Computed values

We ran r²SCAN on Hf3TiSb2 in Immm and found that its mean Bader basin volume (Hf) is 17.8 Å³, its mean Bader basin volume (Ti) is 13.1 Å³ and its mean Bader basin volume (Sb) is 29.9 Å³.
We ran r²SCAN on BaPdPtGe2 in #119 and found that its mean Bader basin volume (Ba) is 26.3 Å³, its mean Bader basin volume (Pd) is 20.4 Å³, its mean Bader basin volume (Pt) is 24.1 Å³ and its mean Bader basin volume (Ge) is 20.6 Å³.
We ran r²SCAN+U+rVV10 on Rb2NaMnBr6 in #225 and found that its mean Bader basin volume (Rb) is 30.2 Å³, its mean Bader basin volume (Na) is 8.6 Å³, its mean Bader basin volume (Mn) is 10.6 Å³ and its mean Bader basin volume (Br) is 38.2 Å³.
When RaFe2I8 in #2 is calculated with r²SCAN+U+rVV10, the mean Bader basin volume (Ra) is 33.8 Å³, the mean Bader basin volume (Fe) is 14.0 Å³ and the mean Bader basin volume (I) is 51.1 Å³.
We ran r²SCAN+U on trirutile Cr2MoO6 and found that its mean Bader basin volume (Cr) is 7.6 Å³, its mean Bader basin volume (Mo) is 8.4 Å³ and its mean Bader basin volume (O) is 11.6 Å³.
When ZrRhSi in #62 is calculated with r²SCAN, the mean Bader basin volume (Zr) is 13.6 Å³, the mean Bader basin volume (Rh) is 19.0 Å³ and the mean Bader basin volume (Si) is 15.4 Å³.
When BaPd4Ge in C2/m is calculated with r²SCAN, the mean Bader basin volume (Ba) is 24.4 Å³, the mean Bader basin volume (Pd) is 19.9 Å³ and the mean Bader basin volume (Ge) is 15.6 Å³.
When Fe2Pt in #12 is calculated with r²SCAN, the mean Bader basin volume (Fe) is 10.8 Å³ and the mean Bader basin volume (Pt) is 18.6 Å³.